First-principles data

[r²SCAN molecular dynamics] bare Pt(111), one impact of a neutral 6.8 eV Xe atom, incident at 30° from the normal, on a line that passes 1.76 Å from Pt at the top and 1.02 Å from Pt at the top, slab at 0 K, depths below the host's highest atom, negative above it (remark: one trajectory, not a mean): projectile kinetic energy Ek at time 113.7 fs = 2.95 eV, projectile kinetic energy Ek at time 149.7 fs = 2.44 eV, projectile kinetic energy Ek at time 215.7 fs = 2.87 eV, projectile kinetic energy Ek at time 245.7 fs = 2.89 eV, projectile kinetic energy Ek at time 275.7 fs = 2.87 eV, projectile kinetic energy Ek at time 335.7 fs = 2.80 eV
[r²SCAN molecular dynamics] bare W(100) surface, one impact of a neutral 25 eV He atom, projectile launched perpendicular to the surface, aimed to miss top-layer tungsten by 0.81 Å and tungsten 1.5 Å deep by 1.67 Å, 0 K substrate, depths taken from the highest host atom, negative above it (remark: one trajectory, not a mean): projectile kinetic energy Ek at time 48 fs = 16.85 eV
[r²SCAN molecular dynamics] rearranged form of amorphous Si3N4 with F and NH, one impact of a neutral 25 eV Ar atom, incident along the normal, aimed at a point 0.1 Å from the highest Si atom, on a line that passes 0.69 Å from F 0.6 Å above the top and 0.10 Å from Si 0.8 Å below the top, slab at 0 K, depths below the host's highest atom, negative above it (remark: one trajectory, not a mean; a learned potential made the glass): projectile kinetic energy Ek at time 1.2 fs = 25.01 eV, projectile kinetic energy Ek at time 7.1 fs = 24.86 eV, projectile kinetic energy Ek at time 13.1 fs = 23.07 eV, projectile kinetic energy Ek at time 19.7 fs = 13.94 eV, projectile kinetic energy Ek at time 29.1 fs = 7.20 eV, projectile kinetic energy Ek at time 42.2 fs = 3.38 eV
[r²SCAN molecular dynamics] graphite(0001), one impact of a neutral 56 eV Ar atom, incident along the normal, on a line that passes 0.70 Å from C at the top and 0.72 Å from C at the top, slab at 0 K, depths below the host's highest atom, negative above it (remark: the total energy wasn't well conserved; one trajectory, not a mean): projectile kinetic energy Ek at time 0.8 fs = 56.02 eV, projectile kinetic energy Ek at time 4.7 fs = 55.67 eV, projectile kinetic energy Ek at time 8.7 fs = 52.86 eV, projectile kinetic energy Ek at time 13 fs = 41.25 eV, projectile kinetic energy Ek at time 17 fs = 23.40 eV, projectile kinetic energy Ek at time 18.2 fs = 18.64 eV
[r²SCAN molecular dynamics] bare Cu(111) surface, one impact of a neutral 75 eV Ar atom, perpendicular incidence, nominal impact point 0.1 Å from the topmost Cu, incidence axis 0.10 Å from Cu in the top layer and 1.36 Å from Cu 2.1 Å below that layer, Ts = 0 K, depth zero at the host's topmost atom and increasing into the bulk (remark: the pseudopotentials make the closest collision's repulsion too high; one trajectory, not a mean): projectile kinetic energy Ek at time 24.4 fs = 5.56 eV, projectile kinetic energy Ek at time 35.3 fs = 6.69 eV, projectile kinetic energy Ek at time 46.5 fs = 7.02 eV, projectile kinetic energy Ek at time 58.3 fs = 7.14 eV, projectile kinetic energy Ek at time 69 fs = 7.16 eV, projectile kinetic energy Ek at time 80 fs = 7.17 eV
[r²SCAN molecular dynamics] Cl-terminated Si(100)-(2×1) (one Cl per dimer atom), one impact of a neutral 15 eV Ar atom, incident along the normal, aimed at a point 0.1 Å from the highest atom, which is Cl, on a line that passes 0.10 Å from Cl 1.9 Å above the top and 0.67 Å from Si at the top, slab at 0 K, depths below the host's highest atom, negative above it (remark: one trajectory, not a mean): projectile kinetic energy Ek at time 1.3 fs = 15.01 eV, projectile kinetic energy Ek at time 8.9 fs = 14.95 eV, projectile kinetic energy Ek at time 16.6 fs = 14.02 eV, projectile kinetic energy Ek at time 25.1 fs = 8.12 eV, projectile kinetic energy Ek at time 29.6 fs = 3.34 eV, projectile kinetic energy Ek at time 62.1 fs = 0.40 eV
[r²SCAN molecular dynamics] fluorinated monoclinic HfO2(-111) with 18.3 × 10¹⁴ F atoms/cm², one impact of a neutral 25 eV Ar atom, incident along the normal, aimed at a point 0.1 Å from the highest Hf atom, on a line that passes 0.54 Å from F 1.8 Å above the top and 0.10 Å from Hf at the top, slab at 0 K, depths below the host's highest atom, negative above it (remark: one trajectory, not a mean): projectile kinetic energy Ek at time 1.2 fs = 25.01 eV, projectile kinetic energy Ek at time 7.1 fs = 24.85 eV, projectile kinetic energy Ek at time 13.1 fs = 23.01 eV, projectile kinetic energy Ek at time 19.7 fs = 13.23 eV, projectile kinetic energy Ek at time 21.4 fs = 10.49 eV, projectile kinetic energy Ek at time 30.5 fs = 5.75 eV
[r²SCAN molecular dynamics] monolayer of MoS2, one impact of a neutral 5 eV H atom, incident along the normal, aimed at a point 0.1 Å from the highest Mo atom, on a line that passes 1.77 Å from S at the top and 1.80 Å from S at the top, slab at 0 K, depths below the host's highest atom, negative above it (remark: one trajectory, not a mean): projectile kinetic energy Ek at time 0.3 fs = 5.06 eV, projectile kinetic energy Ek at time 2.3 fs = 5.05 eV, projectile kinetic energy Ek at time 4.4 fs = 4.87 eV, projectile kinetic energy Ek at time 6.4 fs = 4.55 eV, projectile kinetic energy Ek at time 8.6 fs = 4.21 eV, projectile kinetic energy Ek at time 10.4 fs = 0.05 eV
[r²SCAN molecular dynamics] bare Si0.5Ge0.5(100)-p(2×2) with asymmetric dimers, one impact of a neutral 50 eV Ar atom, incident at 75° from the normal, on a line that passes 1.98 Å from Ge at the top and 1.95 Å from Si 0.9 Å below the top, slab at 0 K, depths below the host's highest atom, negative above it (remark: one trajectory, not a mean): projectile kinetic energy Ek at time 0.8 fs = 50.02 eV, projectile kinetic energy Ek at time 5 fs = 49.95 eV, projectile kinetic energy Ek at time 9.2 fs = 49.62 eV, projectile kinetic energy Ek at time 13.4 fs = 48.67 eV, projectile kinetic energy Ek at time 17.7 fs = 47.26 eV, projectile kinetic energy Ek at time 22 fs = 46.75 eV
[r²SCAN molecular dynamics] bare Ru(0001) surface, one impact of a neutral 25 eV Ar atom, θi = 0° from the normal, aim point 0.1 Å off the center of the widest top-layer gap, impact parameter b = 1.46 Å (top Ru) and 1.58 Å (top Ru), T_slab = 0 K, depth = 0 at the topmost host atom, positive downward (remark: one trajectory, not a mean): projectile kinetic energy Ek at time 35.8 fs = 3.57 eV, projectile kinetic energy Ek at time 66.7 fs = 1.80 eV, projectile kinetic energy Ek at time 86.5 fs = 2.80 eV, projectile kinetic energy Ek at time 103.6 fs = 3.18 eV, projectile kinetic energy Ek at time 120.1 fs = 3.27 eV, projectile kinetic energy Ek at time 136.4 fs = 3.28 eV